First-principles data

compound; space group; case; theory; minimum interatomic distance r_min for Ge-Ge pairs [Å]; minimum Ge–Al nearest-neighbor distance [Å]; minimum Ge–Ru nearest-neighbor distance [Å]; minimum interatomic distance r_min for Al-Al pairs [Å]; minimum Al–Ru nearest-neighbor distance [Å]; minimum interatomic distance r_min for Ru-Ru pairs [Å]
ruthenium aluminide; Pm-3m; randomly placed Ge atoms on Al sites, 6.1 per 100 lattice sites, or 12% of the Al sites; PBEsol; 3.02; 2.96; 2.50; 2.89; 2.53; 2.82